Calculated properties

Q: What does DD-PBE0 give for Ge self-diffusion in bulk diamond-cubic Ge (defect charge state 0) (remark: not checked against measurements)?
A: The energy required to form a Ge vacancy is 2.68 eV and the E<sub>f</sub>(Ge_i) is 3.21 eV.

Task: estimate the RPBE//rev-vdW-DF2 result for the reaction SiHCl<sub>3</sub>* → SiHCl<sub>2</sub>* + Cl* on Ru/Si-terminated CsCl-type RuSi(110) precovered with 7.2 Cl per nm² (simulation cell of 0.97 nm² in the surface plane) (remark: the surface itself rearranges; the layer rearranges into a higher form than its reference, and a lower one may exist; DFT didn't follow the whole path).
Answer: energy of the activated complex relative to the reactant in the gas phase 2.98 eV

Q: What does RPBE on rescaled PBEsol geometries give for a free-standing (111) nanofilm (thickness 0.8 nm) of nickel (Fm-3m) (number of atomic layers N = 4) (remark: not checked against measurements)?
A: The energy ΔE above the bulk crystalline phase (T = 0 K) is 0.286 eV per atom and the excess energy per unit nominal surface area at 0 K is 1.68 J/m2.

Task: estimate the ωB97M-V//ωB97X-D3(BJ) result for the reactant-side complex (gas-phase protolysis, In(CH<sub>3</sub>)Cl<sub>2</sub> + HCl → InCl<sub>3</sub> + CH<sub>4</sub>) (calculated as a singlet) (remark: not checked against measurements).
Answer: enthalpy relative to the separated reactants at 298 K -28.7 kJ/mol

Q: What does r2SCAN give for iodine trapped by the silicon vacancy in nickel monosilicide (Pnma) (remark: not checked against measurements; the lowest interstitial has a host atom off its site, which may take a high barrier to reach; the small cell strains the interstitial, raising its energy)?
A: The log10 of the vacancy concentration per host atom required to trap 50% of the I at 100 °C is -59.4, the log10 of the vacancy concentration per host atom required to trap 50% of the I at 400 °C is -32.9 and the log10 of the vacancy concentration per host atom required to trap 50% of the I at 800 °C is -20.5.

Task: estimate the LAK on r2SCAN geometries result for a Zn atom (bonded to 4 O; 2.38 Å from the defect) at an O vacancy (charge 0; the missing O was bonded to 2 Ga and 1 Zn; nearest metals Ga at 1.4 Å, Ga at 1.6 Å, Zn at 2.4 Å, Ga at 3.1 Å and Ga at 3.3 Å) in amorphous Ga-Zn oxide (Ga:Zn = 2:1) (remark: such values missed their lab check; a learned potential made the glass).
Answer: C_Q (e²qQ/h) of ⁶⁷Zn -26.4 MHz

Task: estimate the HSE06 result for H interstitial near the o-HfO<sub>2</sub>(100)/a-SiO<sub>2</sub> interface (on the a-SiO<sub>2</sub> side, 0.7 Å from interface 1, bonds: 1 O at charge +1, 1 Si at charge -1) (remark: one site in one model; this method missed its lab check).
Answer: isotropic HFCC (17O) of the atom with the largest spin population, charge state 0 -39.3 MHz

Task: estimate the r2SCAN + one-dimensional multiphonon theory with HSE06 coupling result for the vacancy–S complex (Va<sub>O</sub>–S<sub>O</sub>) in monoclinic hafnia (3-fold Hf-coordinated O site (mean distance 2.08 Å) and 3-fold Hf-coordinated O site (mean distance 2.08 Å), total magnetic moment 1 μB for q = +1 and 0 μB for q = 0, metastable configuration for q = 0) (remark: other routes probably dominate; depends on where the coupling is taken; such values missed their lab check badly, and real capture can be far faster).
Answer: direct multiphonon electron capture cross-section at 300 K, charge state +1 9e-18 cm²

Q: What does r2SCAN give for a native Al interstitial in sapphire (aluminum oxide) (total magnetization (μB): 1 for q = 0, 0 for q = -1, metastable minimum for q = 0) (remark: such values missed their lab check)?
A: The full width at half maximum of the emission band at 0 K for hole capture at charge -1 is 0.64 eV.

Q: What does HISS give for a Hf dopant on a Ge site in alpha-quartz germania (P3<sub>1</sub>21) (total spin moment of 1 μB in the +1 charge state and 0 μB in the 0 charge state) (remark: such values missed their lab check)?
A: The vertical photoluminescence energy for electron capture at charge +1 is 4.49 eV and the vertical excitation energy from the VBM to the defect level, initial charge state +1 is 2.42 eV.

Q: What does DD-RSH-CAM give for an In dopant on an Al site in ordered AlSb<sub>0.5</sub>As<sub>0.5</sub> (P-4m2) (chemically ordered alloy)?
A: The only stable charge state is 0.00 e.

Q: What does PBEsol (partly with r2SCAN force constants) + T-matrix and Boltzmann transport give for Au in an interstitial position in wurtzite aluminum nitride (q = +1, defect density 1×10²⁰ cm⁻³, without phonon-carrier scattering) (remark: the same calculation in r2SCAN missed its lab check on dopants that give free carriers; the defect's scattering is probably a little low; rough, as an atom is too loosely held to be harmonic)?
A: The avg. phonon-defect relaxation rate 1/τ<sub>def</sub> (f = 2 THz) is 33 ns⁻¹, the avg. phonon-defect relaxation rate 1/τ<sub>def</sub> (f = 3 THz) is 150 ns⁻¹, the avg. phonon-defect relaxation rate 1/τ<sub>def</sub> (f = 4 THz) is 140 ns⁻¹, the avg. phonon-defect relaxation rate 1/τ<sub>def</sub> (f = 6 THz) is 150 ns⁻¹, the avg. phonon-defect relaxation rate 1/τ<sub>def</sub> (f = 8 THz) is 170 ns⁻¹ and the avg. phonon-defect relaxation rate 1/τ<sub>def</sub> (f = 12 THz) is 200 ns⁻¹.